{"formula": "hcp-Ru (43-74) twin GB", "xc": "r2SCAN meta-GGA", "remark": "a lower structure may exist", "d_min(Ru-Ru) [Å]": 2.42}